Cu<sub>2</sub>BSe<sub>3</sub> (space group Cmc2<sub>1</sub>, #36), (100) facet, 5.5 Å film by DFT (PBEsol) => work function 5.26 eV
Ga<sub>2</sub>ZnPt<sub>2</sub>, film, in (100) orientation,, about 14 Å thick (on the ordered crystal's own axes), with In for the outermost Ga by HISS => work function 4.83 eV
Ni<sub>3</sub>Sb (space group Pm-3m, #221), (111) facet, 4.2 Å film by TM => work function 4.61 eV
Sr2CuO2ClBr (space group I4mm), (100) surface, 5.9 Å film by DFT (PBEsol) => work function 4.50 eV
AlAg<sub>2</sub>Mn<sub>2</sub>S<sub>6</sub>, film, in (010) orientation,, about 10 Å thick (on the ordered crystal's own axes), with O for the outermost S by r2SCAN meta-GGA => work function 5.87 eV
RuTaO<sub>4</sub> (space group I4<sub>1</sub>md, #109), (100) facet, 10.2 Å film by DFT-LDA (remark: doubtful) => work function 5.63 eV
PtCo<sub>4</sub>Fe (space group P6/mmm, #191), (10-10) facet, 6.9 Å film by HSE06 hybrid DFT => work function 4.18 eV
HfY<sub>5</sub>N<sub>6</sub> (space group C2/m, #12), (010) facet, 10.1 Å film by DFT (PBEsol) => work function 2.57 eV
PtGdSi (space group I4<sub>1</sub>md, #109), (110) facet, 4.3 Å film by HISS => work function 3.63 eV
MnAu6Ag2 (space group C2/m), (001) surface, 16.4 Å film by r2SCAN meta-GGA => work function 4.21 eV
Al<sub>2</sub>CuCo<sub>3</sub> (space group P4mm, #99), (110) facet, 5.9 Å film by HISS => work function 4.46 eV
Ru<sub>2</sub>Si (space group C2/m, #12), (001) facet, 16.2 Å film by DFT (PBEsol) => work function 4.75 eV
Zr<sub>2</sub>HfSc (space group Pnma, #62), (001) facet, 12.8 Å film by r2SCAN meta-GGA => work function 3.18 eV
FeHfP (space group Pnma, #62), (100) facet, 12.4 Å film by HSE06 hybrid DFT => work function 4.86 eV
PtScMg, film, in (001) orientation,, about 8 Å thick (on the ordered crystal's own axes), with Ti for the outermost Sc by MVS => work function 3.93 eV
IrRh2Pt (space group R-3m), (10-10) surface, 7.8 Å film by r2SCAN meta-GGA => work function 5.20 eV
GaInSSe (space group P2/m, #10), (100) facet, 9.4 Å film by DFT (PBEsol) => work function 4.65 eV
Pt<sub>2</sub>RuSc<sub>3</sub> (space group P4/mmm, #123), (110) facet, 7.0 Å film by HSEsol => work function 3.98 eV
AgPd<sub>2</sub>Sc<sub>4</sub> (space group R-3m, #166), (0001) facet, 14.8 Å film by r2SCAN+rVV10 => work function 2.82 eV
PdPt<sub>4</sub>Co (space group P4/mmm, #123), (110) facet, 7.7 Å film by v2-sregTM => work function 5.37 eV
NbWS3Se, Br substituting for Se in a sheet, 1 in 6 by HSE06 hybrid DFT (remark: doubtful) => work function 6.03 eV
NiLaAs<sub>2</sub> (space group P4/nmm, #129), (100) facet, 5.9 Å film by r2SCAN meta-GGA => work function 3.70 eV
wolframite-type FeMoO4 (space group P2/c), (110) surface, 10.7 Å film by SCAN+rVV10 (remark: doubtful) => work function 5.60 eV
PdTi<sub>5</sub> (space group Cmmm, #65), (100) facet, 8.7 Å film by vdW-DF-cx => work function 4.30 eV
Pt<sub>4</sub>Si (space group P4/nmm, #129), (100) facet, 7.9 Å film by HSEsol => work function 5.40 eV
AlZn (space group P4/nmm, #129), (100) facet, 4.2 Å film by DFT (PBEsol) (remark: doubtful) => work function 4.21 eV
IrHf<sub>2</sub> (space group I4/mmm, #139), (001) facet, 10.4 Å film by r2SCAN meta-GGA => work function 4.35 eV
Zn<sub>5</sub>Au (space group P2<sub>1</sub>/m, #11), (010) facet, 12.0 Å film by DFT (PBEsol) => work function 4.10 eV
Ga<sub>4</sub>Ti<sub>2</sub>La, film, in (100) orientation,, about 14 Å thick (on the ordered crystal's own axes) by DFT (PBEsol) => work function 4.36 eV
LaYBi (space group I4/mmm), (100) surface, 8.9 Å film by SOGGA => work function 3.04 eV
Tc<sub>2</sub>P<sub>3</sub>, film, in (100) orientation,, about 10 Å thick by HSE06 hybrid DFT => work function 5.14 eV
LaIrGe2 (space group Cmcm), (001) surface, 8.7 Å film by HSE06 hybrid DFT => work function 4.09 eV